Calculated properties

At the scalar-relativistic r²SCAN level, a pair of neutral C and Rb atoms in vacuum (lowest electronic state found, interaction energy divided by the bare nuclear Coulomb repulsion) (remark: not checked against measurements) shows a screening function (0.9 Å apart) of 0.0203, a screening function (1 Å apart) of 0.0140, a screening function (1.1 Å apart) of 0.00955, a screening function (1.2 Å apart) of 0.00654, a screening function (1.3 Å apart) of 0.00451 and a screening function (1.4 Å apart) of 0.00313.
According to optB88-vdW//rev-vdW-DF2, CH2CHCHCH2_ads → CH2CHCHCH_ads + H_ads on silicon-terminated tetragonal MoSi2(112) (remark: the same calculation in rev-vdW-DF2 missed its lab check) has an activation barrier from the adsorbed reactant of 1.68 eV and an energy of the transition state relative to the gas-phase reactant of -0.59 eV.
At the ωB97M-V/SMD//B3LYP-D4 with no outer waters level, the aqueous [NbOCl2(OH)2(H2O)]⁻ ion (distorted coordination octahedron, total spin 0) shows an intrinsic atomic orbital charge on Nb of 1.61 e, a mean intrinsic atomic orbital charge per Cl ligand of -0.58 e, a mean intrinsic atomic orbital charge per hydroxide ligand of -0.43 e, an intrinsic atomic orbital charge on the oxo ligand of -0.67 e, an intrinsic atomic orbital charge on the water ligand of 0.09 e and an intrinsic atomic orbital charge on the most positive H of 0.424 e.
According to DD-PBE0, V_O in amorphous In-Ga-Zn-O (In:Ga:Zn = 2:1:1 at. ratio) (simulation cell of 171 atoms, sample ID 7) (remark: a learned potential made the glass; not checked against measurements) has a transition level below conduction band (+2/0, between each charge's most stable site) of 0.07 eV.
According to B2GP-PLYP-D3(BJ)//ωB97X-D3(BJ), the gas-phase dissociation InCl(OMe) → InCl + OCH3 (remark: not checked against measurements) has a bond dissociation energy at 0 K of 1.00 eV.
According to r²SCAN on HSE06 geometries, a defect pair of hydrogen in an interstitial position and hydrogen in an interstitial position in HfSiO4 (space group I41/amd, #141) (charge -1, spin 1/2, about C2 symmetry, nucleus: O with 1 Si at 1.74 Å and 2 Hf at 2.10 to 2.11 Å, 2.1 Å from the atom with the most spin, mean of 2 alike) (remark: this charge is never the stable one) has a quadrupole coupling eQVzz/h of ¹⁷O of 2.69 MHz and a net spin on the atom (in its Voronoi cell) of 0.029 electrons.
According to transition-state theory on ωB97M-V//PBE0-D3(BJ), the gas-phase reaction BiH2(SMe) → BiH + MeSH (remark: not checked against measurements; the products need a change of spin) has a log10 of the high-pressure rate constant in s⁻¹ (200 °C) of -0.3, a log10 of the high-pressure rate constant in s⁻¹ (300 °C) of 2.1 and a log10 of the high-pressure rate constant in s⁻¹ (400 °C) of 3.8.
At the RPBE//r²SCAN+rVV10 level, the reaction Hf(NMe2)3* + F* + HNMe2(g) → Hf(NMe2)4* + HF(g) at a top Hf atom (originally bonded to 5 F and 1 O) on amorphous HfO2 surface with an F coverage of 6.7 nm⁻² (simulation cell with a 1.19 nm² cross-section parallel to the surface) (remark: not checked against measurements; a state may be metastable; one patch of a glass that a learned potential made; the surface is metastable, as it has a lower form) shows a reaction energy of the ligand's uptake of 2.09 eV.
According to rev-vdW-DF2//r²SCAN+rVV10, the reaction GeH4(g) → GeH3* + H* (dissociative adsorption) at the two atoms of one dimer (bare Ge and bare Ge) on clean 2×1 surface of pseudomorphic Si0.75Ge0.25(001) with the Si in-plane lattice parameter (in-plane strain −1.0%) (cell cross-section 2.36 nm² parallel to the surface) (remark: r2SCAN+rVV10 missed its lab check on barriers; one random arrangement of the alloy) has an activation barrier (from the adsorbed state) of 0.71 eV, a transition-state energy (relative to the separated reactants) of 0.36 eV, a reverse barrier of 1.76 eV and an overall barrier (largest rise from any state to a later one) of 0.71 eV.
According to HSE06 on r²SCAN geometries, an O atom (bonded to 4 In at 2.18 to 2.31 Å) in amorphous InGaZnO_x (In/Ga/Zn molar ratio 4/2/3) (defect-free quenched configuration #3) (remark: such values missed their lab check; a learned potential made the glass) has a quadrupole coupling C_Q of ¹⁷O of -2.40 MHz.
At the transition-state theory with Eckart tunneling on ωB97M-V//ωB97X-D3(BJ) level, the gas-phase silylation Ru(Me-amd)2(CO)2 + Si2H6 → Ru(Me-amd)(SiH3)(CO)2 + SiH3N(C(CH3)(NCH3))(CH3) (Me-amd: N,N'-dimethylacetamidinate) (remark: not checked against measurements) shows a log10 of the rate constant in cm³ molecule⁻¹ s⁻¹ (100 °C, high-pressure limit) of -31.2, a log10 of the rate constant in cm³ molecule⁻¹ s⁻¹ (200 °C, high-pressure limit) of -28.0, a log10 of the rate constant in cm³ molecule⁻¹ s⁻¹ (300 °C, high-pressure limit) of -25.9 and a log10 of the rate constant in cm³ molecule⁻¹ s⁻¹ (400 °C, high-pressure limit) of -24.4.
At the scalar-relativistic r²SCAN level, an isolated pair of neutral He and Ba atoms (lowest electronic state found) shows a highest occupied orbital energy (1.4 Å apart) of -3.18 eV, a highest occupied orbital energy (1.5 Å apart) of -3.13 eV, a highest occupied orbital energy (1.6 Å apart) of -3.08 eV, a highest occupied orbital energy (1.8 Å apart) of -3.02 eV, a highest occupied orbital energy (2 Å apart) of -2.99 eV and a highest occupied orbital energy (2.2 Å apart) of -2.99 eV.
According to harmonic transition-state theory on RPBE//rev-vdW-DF2, the decomposition of HCOOH* to COOH* + H* on the (0001) surface of ruthenium precovered with ethylbenzene at 1.3 molecules per square nanometer (1.59 nm² cell, PhEt: ethylbenzene) has a log10 of the forward rate constant in s⁻¹ (200 °C) of 4.1, a log10 of the forward rate constant in s⁻¹ (300 °C) of 5.5, a log10 of the forward rate constant in s⁻¹ (400 °C) of 6.5 and a log10 of the backward rate constant in s⁻¹ (300 °C, per site at unit coverages) of -1.7.
At the r²SCAN molecular dynamics level, the Si recoil in Si3N4 (β-Si3N4 type, PKA coordinated by 4 N, 182-atom supercell, 0 K, recoil direction about 3° from [11-20] and 25° from the direction to a bonded neighbor, impact parameter 0.7 Å with the N atom 1.6 Å ahead, PKA energy 39.1 eV, single trajectory) shows a kinetic energy of the struck atom (at 36.65 fs) of 0.49 eV, a kinetic energy of the struck atom (at 56.15 fs) of 0.40 eV, a kinetic energy of the struck atom (at 82.54 fs) of 1.37 eV, a kinetic energy of the struck atom (at 123.12 fs) of 1.49 eV, a kinetic energy of the struck atom (at 186 fs) of 0.40 eV and a kinetic energy of the struck atom (at 276.76 fs) of 0.05 eV.
According to HSE06 on r²SCAN+rVV10 geometries, monoclinic Hf0.5Zr0.5O2, space group P21/c, doped with lanthanum (6.25% of cation sites) and containing 1.56% compensating oxygen vacancies (epitaxially strained to the (111) plane of the polar phase at +2% biaxial strain, in its own lowest-energy orientation, single Hf15Zr15La2O63 SQS) (remark: not checked against measurements) has a highest filled level relative to the polar Pca21 film's (aligned at the anions) of -0.07 eV and a lowest empty level relative to the polar Pca21 film's (aligned at the anions) of -0.03 eV.
At the r²SCAN+rVV10 level, Al,Ti-codoped m-HfO2 (P21/c), 12.5% Al and 6.25% Ti per cation site, compensating V_O on 3.12% of O sites (σ = 0, single SQS configuration, Hf26Al4Ti2O62) (remark: not checked against measurements; the polar phase is strongly distorted) shows an energy relative to the polar Pca21 phase of -60.2 meV per formula unit.
According to DFT-HSE06, a vacancy of B next to interstitial H in h-BN (space group P63/mmc) (at the measured lattice, charge -1, spin 1/2, about C2v symmetry, nucleus: N with 3 B at 1.44 to 1.48 Å, 2.46 Å from the atom with the most spin, mean of 2 alike) has an isotropic ¹⁴N hyperfine coupling a of 8.06 MHz, an axial ¹⁴N hyperfine coupling b (A∥ = a + 2b) of 1.45 MHz, a quadrupole coupling eQVzz/h of ¹⁴N of -0.15 MHz, a field-gradient asymmetry η of 0.52, a net spin on the atom (in its Voronoi cell) of 0.022 electrons and a net s spin on the atom (in its PAW sphere) of 0.003 electrons.
According to DLPNO-CCSD(T)/CBS//B3LYP-D4 plus ωB97M-V/SMD solvation, the aqueous Ge–Si oxidation reaction between H2O2 and the Ge(SiH3)(OH)2–SiH3 molecular cluster model of SiGe (1 further explicit water, etchant at 1 mol/L, multistep oxidation) (remark: this method missed its lab check) has a Gibbs energy of the reactant complex relative to the separated reactants (25 °C) of 21.2 kJ/mol, a Gibbs energy of the first transition state relative to the separated reactants (Si-O forms and 2 H transfers, 25 °C) of 101.2 kJ/mol, a Gibbs energy of the first intermediate relative to the separated reactants (with the bond whole, 25 °C) of 98.3 kJ/mol, a Gibbs energy of the second transition state relative to the separated reactants (Ge-Si breaks, 25 °C) of 106.4 kJ/mol, a Gibbs energy of the second intermediate relative to the separated reactants (with the bond broken and nothing in its place, 25 °C) of 36.8 kJ/mol and a Gibbs energy of the third transition state relative to the separated reactants (Ge-O forms, O-O breaks and 2 H transfers, 25 °C) of 70.6 kJ/mol.
According to rev-vdW-DF2, the decomposition of surface-bound CH3CH(CH3)O to surface-bound CH3C(CH3)O and hydrogen adatom on Mo(110) (remark: not checked against measurements) has a reaction energy (each species adsorbed separately) of 0.02 eV.
At the ωB97M-V//ωB97X-D3(BJ) level, gaseous RhOCl2⁺ (triplet, cation of: dichlorooxorhodium) (remark: a ground state's spin is unsure) shows an electronic energy of the singlet relative to the triplet of 0.03 eV.
At the r²SCAN on r²SCAN+rVV10 geometries level, a Hf atom (bonded to 4 Cl, and to F of the surface) of intact adsorbed HfCl4 on F/Si(100)-(2×1) (1 ML, one F per dimer atom) (adsorbed at an areal density of 0.85/nm²) (remark: at best metastable, as a reacted form is lower; less sure, as electrons probably drifted into a level that the hole pulls down) shows a Bader charge of Hf (with the core hole, counting its charge) of 2.35 e and an adsorbate's gain of Bader electrons with the core hole (which overstates the charge transfer) of 0.14.
At the r²SCAN+rVV10 level, the band of the Si-O stretch of OH bonded to Si (mixed with the bend of OH bonded to Si; motion of the slab's own bonds; 4 modes per cell) at the reacting site before the step O-H* + InMe3 → O-InMe2* + CH4 on α-cristobalite SiO2(101) with 4.9 single silanols per nm² (1.6 nm² cell) (remark: such values missed their lab check in r2SCAN+rVV10) shows a harmonic wavenumber (intensity-weighted mean) of 915 cm-1 and a harmonic wavenumber with D in place of H of 868 cm-1.
At the r²SCAN+rVV10 level, the band of the symmetric Mo-O stretch of O bonded to Mo and Zr (mixed with the skeletal bend at Zr bonded to seven O; one mode per cell) at the reacting site after the step O-H* + MoO2Cl2 → O-MoO2Cl* + HCl on hydroxyl-covered monoclinic ZrO2(-111) with 4.5 bridged OH groups per nm² (cell covering 1.3 square nanometres) (remark: the product may have lower forms) shows a mean length of the stretching bonds of 1.757 Å, a Cartesian force constant between the bond's two atoms (along the bond) of 33.9 eV/Å² and a share of the named motion in the band of 77 %.
According to harmonic transition-state theory on rev-vdW-DF2, the decomposition of surface-bound CH2CO to surface-bound CH2C and oxygen adatom on Rh(211) (remark: this method missed its lab check on barriers) has a log10 of the forward rate constant in s⁻¹ (200 °C) of 7.0, a log10 of the forward rate constant in s⁻¹ (300 °C) of 8.0, a log10 of the forward rate constant in s⁻¹ (400 °C) of 8.8, a log10 of the backward rate constant in s⁻¹ (300 °C, per site at unit coverages) of 4.9 and a log10 of the reaction probability per collision from the gas (300 °C) of 0.0.